Compound & Case & Theory & Remark & log10 uptake rate on W(110) minus log10 uptake rate on SiO$_{2}$ at 150 °C & log10 uptake rate on W(110) minus log10 uptake rate on SiO$_{2}$ at 250 °C \\
\hline
bare W(110) surface relative to amorphous SiO$_{2}$ with 4.1 OH nm⁻² & initial uptake of triethylaluminium after the inhibitor (dimethylamino)trimethylsilane (100 Pa; a layer with a one-molecule gap in each cell wherever it stays), partial pressure of the precursor: 10 Pa & transition-state theory on rev-vdW-DF2//r2SCAN+rVV10 (no better than guessing on published processes) & this method missed its lab check on sticking probabilities; first steps on ideal surfaces, not a film's selectivity; one patch of a glass that a learned potential made; the slab has a lower form; this approach missed its lab check on selectivity; uptake on SiO2 may be too high; uptake on W(110) may be too high & 4.0 & 4.5 \\